Calculated properties

## Ba2TiNbO6 (Cmmm), F substituting for O (next to 2 Ti), 1 in 18
DFT (PBEsol) results
substitutional energy: -0.24 eV

## MoSeTe (No. 187), Sb_Te defect, 1/8 substitution
DFT-LDA results
remark: doubtful: it includes the strain energy of another functional's geometry
substitutional energy: 1.01 eV

## ordered LiGa0.5Al0.5O2 (No. 12), Zn_Ga defect, 1/4 substitution
PET-OMat-S (machine-learned potential) results
substitutional energy: 2.72 eV

## TaAlB4 (No. 47), Pb_Al defect, 1/4 substitution
DFT-LDA results
remark: doubtful: it includes the strain energy of another functional's geometry
substitutional energy: 5.75 eV

## Pt4GeSi3 (Pm), Co substituting for Pt (site 3 of 4), 1 in 16
DFT (PBEsol) results
substitutional energy: 0.08 eV

## Ga6As5Bi (No. 8), Ge_Ga defect (site 2 of 6), 1/18 substitution
DFT (PBE) results
remark: doubtful
substitutional energy: 0.87 eV

## ordered Sn0.125Ge0.875 (No. 156), In_Sn defect, 1/4 substitution
PET-OMat-S (machine-learned potential) results
substitutional energy: 0.32 eV

## Sr2GaTaO6 (No. 87), N_O defect (4-fold site), 1/18 substitution
r2SCAN meta-GGA results
substitutional energy: 5.29 eV

## SiC (No. 119), N_C defect, +1% (001) epitaxial strain, dopant fraction 1/27
r2SCAN meta-GGA results
remark: doubtful: it includes the strain energy of another functional's geometry
substitutional energy: -0.42 eV

## ordered Ga0.5Al1.5O3 (No. 146), Hg_Al defect (site 3 of 3), 1/12 substitution
LAK results
remark: doubtful: it includes the strain energy of another functional's geometry
substitutional energy: 11.16 eV

## In2O3 (No. 160), Ge_In defect (5-fold site), 1/14 substitution
DFT (PBEsol) results
remark: doubtful
substitutional energy: -0.82 eV

## ScBiSb2Se3Te3, Pb_Sb defect (next to 2 Se and 4 Te) in a sheet, 1/4 substitution
SevenNet-0 (machine-learned potential) results
substitutional energy: -0.44 eV

## Si2CGe (No. 156), B_C defect (site 1 of 2), 1/8 substitution
DFT (PBE) results
substitutional energy: -0.97 eV

## TaSe2 (No. 194), Bi_Ta defect, 1/8 substitution
PBE+D3(BJ) results
substitutional energy: 3.42 eV

## TaWSe4 (P-6m2), I substituting for Se (next to 3 W), 1 in 16
PET-OMAD-S (machine-learned potential) results
remark: doubtful: it includes the strain energy of another functional's geometry
substitutional energy: 1.29 eV

## La3CuGeSe7 (P63), As substituting for Se (site 1 of 3), 1 in 14
PW91 results
remark: doubtful: it includes the strain energy of another functional's geometry
substitutional energy: 2.05 eV

## YNiAl (No. 157), Li_Ni defect (9-fold site), 1/9 substitution
DFT (PBEsol) results
substitutional energy: 1.32 eV

## ordered PbS0.5Te0.5 (No. 166), Bi_Te defect, 1/7 substitution
DFT (PBEsol) results
substitutional energy: 1.66 eV

## TaWS4 (No. 164), Br_S defect (site 4 of 4), 1/24 substitution
PET-OMat-S (machine-learned potential) results
remark: doubtful: it includes the strain energy of another functional's geometry
substitutional energy: -0.05 eV

## Mg3SSe2 (Imm2), Al substituting for Mg (next to 1 S and 3 Se), 1 in 15
DFT (PBEsol) results
substitutional energy: 2.02 eV

## MnSe (R-3m), Fe substituting for Mn, 1 in 14
DFT (PBE) results
substitutional energy: 0.94 eV

## Ru5Ir (R32), Co substituting for Ir, 1 in 4
r2SCAN meta-GGA results
substitutional energy: 0.91 eV

## BaAgBi (No. 194), K_Ba defect, 1/8 substitution
PET-OMAD-S+D3(BJ) (machine-learned potential) results
substitutional energy: 1.51 eV

## LiCa3MgB3N6 (No. 166), O_N defect, 1/12 substitution
r2SCAN meta-GGA results
substitutional energy: -1.48 eV